Simulation summary

r2SCAN+D3(BJ) gives HfZrVTe6 (space group Cm) a near-Fermi-level density of states (DOS, window half-width ≈ 0.4 eV) of 0.420 states/eV per atom, a spin polarization P close to the Fermi level of 47.66 % and a largest single-site spin moment (m$_{max}$) of 1.872 μB.
DFT-PBEsol gives Ta$_{\mathrm{Nb}}$ in Nb$_{4}$FeP (space group P4/mcc, no. 124) (1 out of 16) a near-Fermi-level density of states (DOS, window half-width ≈ 0.4 eV) of 0.968 states/eV per atom.
BEEF-vdW predicts that Ta2VSi2 (space group P4/mbm) has a near-Fermi-level density of states (DOS, window half-width ≈ 0.4 eV) of 0.641 states/eV per atom.
DFT-PBEsol gives Ni$_{\mathrm{Ir}}$ in ZrIrRhIn (space group I$\bar{4}$m2, no. 119) (1 out of 8) a near-Fermi-level density of states (DOS, window half-width ≈ 0.4 eV) of 0.373 states/eV per atom.
DFT-PBEsol predicts that YbPtGe (space group Pnma, no. 62) has a near-Fermi-level density of states (DOS, window half-width ≈ 0.4 eV) of 3.745 states/eV per atom.
DFT-r2SCAN gives ZrRhCuZn (space group F222, no. 22) a near-Fermi-level density of states (DOS, window half-width ≈ 0.4 eV) of 0.545 states/eV per atom.
DFT-r2SCAN gives Cs$_{2}$AgPbBr$_{6}$ (space group I4/m, no. 87) a near-Fermi-level density of states (DOS, window half-width ≈ 0.4 eV) of 0.167 states/eV per atom, a polycrystalline shear modulus in the Voigt-Reuss-Hill approximation of 10.58 GPa, an isotropic Young's modulus in the Voigt–Reuss–Hill (VRH) scheme of 27.92 GPa, a Hill-averaged Poisson ratio of 0.320, a longitudinal sound velocity v$_{l}$ (polycrystalline) of 2.849 km s⁻¹ and a v$_{t}$ (polycrystal) of 1.466 km s⁻¹.
DFT-HSE06 predicts that As$_{\mathrm{Pd}}^{0}$ (14-fold site) in Pd$_{3}$As (space group P1, no. 1) (calculated in a cell of 32 atoms) has a near-Fermi-level density of states (DOS, window half-width ≈ 0.4 eV) of 0.300 states/eV per atom.
mBEEF predicts that Ti6CN2 (space group P42/mnm) has a near-Fermi-level density of states (DOS, window half-width ≈ 0.4 eV) of 0.518 states/eV per atom.
r2SCAN+SOC predicts that Cd substituting for Ga in Mg2Zn3Ga4 (space group Fmmm) (1 in 16) has a near-Fermi-level density of states (DOS, window half-width ≈ 0.4 eV) of 0.307 states/eV per atom.
MS1 gives Y$_{2}$RuFe$_{3}$ (space group P6$_{3}$/mmc, no. 194) a near-Fermi-level density of states (DOS, window half-width ≈ 0.4 eV) of 0.863 states/eV per atom, a spin polarization P close to the Fermi level of -19.17 % and a largest single-site spin moment (m$_{max}$) of 2.202 μB.
vdW-DF3-opt2 gives Nb substituting for Zr (site 1 of 2) in HfZrSe2Te2 (space group P3m1) (1 in 6) a near-Fermi-level density of states (DOS, window half-width ≈ 0.4 eV) of 0.345 states/eV per atom.
DFT-r2SCAN gives TiTaMo$_{2}$ (space group P4/mmm, no. 123) a near-Fermi-level density of states (DOS, window half-width ≈ 0.4 eV) of 1.181 states/eV per atom.
DFT-HSE06 gives O$_{\mathrm{C}}$ (next to 3 Ta and 3 Zr) in Zr$_{2}$Ta$_{2}$WC$_{5}$ (space group C2/m, no. 12) (1 out of 15) a near-Fermi-level density of states (DOS, window half-width ≈ 0.4 eV) of 0.219 states/eV per atom.
DFT-HSE06 gives Vac$_{\mathrm{N}}^{0}$ (site 2 of 6) in Ga$_{3}$AlN$_{3}$P (space group P3m1, no. 156) (calculated in a cell of 48 atoms) a near-Fermi-level density of states (DOS, window half-width ≈ 0.4 eV) of 0.083 states/eV per atom.
DFT-PBEsol predicts that P$_{\mathrm{O}}$ in iridium oxide (space group Pa$\bar{3}$, no. 205) (1 out of 16) has a near-Fermi-level density of states (DOS, window half-width ≈ 0.4 eV) of 0.581 states/eV per atom.